Simulation summary

We ran r2SCAN on orthorhombic Cs3Tl2Pb4 in Immm and found that its mean atomic volume is 44.7 Å³/atom.
When SrCaAu2As2 in Imm2 is calculated with r2SCAN, the ΔHf is -0.94 eV per atom.